Simulation summary

YAg5Al7 [#5], Ga substituting for Al (next to 6 Ag, 7 Al and 1 Y), 1 in 14 | r2SCAN | substitutional energy: 0.0 eV
La2Ni3IrGe4 [#115], Mn substituting for Ni (5-fold site), 1 in 12 | r2SCAN (remark: doubtful) | substitutional energy: 1.0 eV
Ga6Al2As7Sb [#25], S substituting for As (site 3 of 4), 1 in 14 | PET-MAD-S 1.6 (machine-learned potential) | substitutional energy: -0.2 eV
orthorhombic perovskite yttrium scandate, Co substituting for Sc, 1 in 8 | N12 (remark: doubtful: it includes the strain energy of another functional's geometry) | substitutional energy: 6.5 eV
TaZn7 [#225], Al substituting for Zn (next to 12 Zn), 1 in 28 | PBEsol | substitutional energy: -0.1 eV
YRh2Sn [#139], Al substituting for Sn, 1 in 8 | AM05 (remark: doubtful: it includes the strain energy of another functional's geometry) | substitutional energy: -0.2 eV
SnGe13C2 [#8], As substituting for Ge (site 1 of 13), 1 in 39 | PBEsol | substitutional energy: 0.6 eV
Li2HgSnTe4 [I-42m], Cd substituting for Hg, 1 in 4 | PBEsol | substitutional energy: -0.5 eV
WAl5 [#15], Mo substituting for W, 1 in 6 | PBEsol | substitutional energy: -0.5 eV
CaCu5-type NdPt5, Sc substituting for Nd, 1 in 6 | PET-OMat-S (machine-learned potential) | substitutional energy: 1.4 eV
Lu2SiO5 [P21/c], Na substituting for Lu (site 2 of 2), 1 in 8 | HSE06 | substitutional energy: 9.8 eV
shcherbinaite (vanadium(V) oxide), Se substituting for O (1-fold site), 1 in 20 | r²SCAN+rVV10 | substitutional energy: 3.4 eV
In3GaAs4 [#6], P substituting for As (site 4 of 4), 1 in 16 | MACE-MPA-0 (machine-learned potential) | substitutional energy: 0.0 eV
CaCu2O4 [#53], Zn substituting for Cu, 1 in 8 | r2SCAN (remark: doubtful: two programs disagree under PBEsol) | substitutional energy: -0.3 eV
MnPt2Ag [P2/m], Au substituting for Pt, 1 in 16 | PBEsol | substitutional energy: 0.3 eV
Na2GaI3 [#71], Br substituting for I (site 2 of 2), 1 in 27 | HSE06 | substitutional energy: -0.5 eV
Nb4VN5 [#187], C substituting for N (site 2 of 3), 1 in 20 | HSE06 | substitutional energy: 2.0 eV
La2Cu2O5 [#55], As substituting for Cu, 1 in 8 | TM (remark: doubtful: it includes the strain energy of another functional's geometry) | substitutional energy: -0.7 eV
Mg2ScNbO6 [#146], Ru substituting for Nb, 1 in 4 | TM (remark: doubtful: it includes the strain energy of another functional's geometry) | substitutional energy: 6.7 eV
In5Ga3Te2Se6 [#1], Sn substituting for In (site 1 of 5), 1 in 10 | rVV10 | substitutional energy: 0.9 eV
inverse Heusler Fe2CoGe, Li substituting for Ge, 1 in 8 | LDA (remark: doubtful: it includes the strain energy of another functional's geometry) | substitutional energy: 1.2 eV
Co2AuCu3Sn6 [P312], Ni substituting for Co (next to 2 Cu and 6 Sn), 1 in 6 | MACE-MPA-0 (machine-learned potential) | substitutional energy: -0.4 eV
Al4NP3 [#8], Sn substituting for Al (site 3 of 4), 1 in 16 | HSE06 | substitutional energy: 2.5 eV
BaCaZn2Ga2 [P-3m1], Al substituting for Ga, 1 in 8 | r2SCAN | substitutional energy: 0.5 eV
zinc orthotitanate [#95], Cu substituting for Zn (6-fold site), 1 in 8 | HSE06 | substitutional energy: 1.7 eV
AlB2-type titanium diboride [#191], Ga substituting for Ti, 1 in 8 | LDA (remark: doubtful: it includes the strain energy of another functional's geometry) | substitutional energy: 5.7 eV
L12 VIr3, Pd substituting for Ir, 1 in 24 | r2SCAN | substitutional energy: 0.7 eV
Fe2GeSi [P4/mmm], Sb substituting for Si, 1 in 8 | r²SCAN+SOC | substitutional energy: 3.2 eV
Zn7Se2Te5 [#8], Bi substituting for Te (site 1 of 5), 1 in 15 | r²SCAN-L (remark: doubtful: it includes the strain energy of another functional's geometry) | substitutional energy: 2.1 eV
PtCu3 [Pm-3m], Li substituting for Cu, 1 in 24 | SOGGA | substitutional energy: -0.4 eV
Hf4BiAsP2 [#187], Y substituting for Hf (3-fold site), 1 in 16 | r²SCAN+SOC (remark: doubtful: it includes the strain energy of another functional's geometry) | substitutional energy: -0.7 eV
NbMoRu6 [P4/mmm], W substituting for Nb, 1 in 4 | HSE06 | substitutional energy: 0.6 eV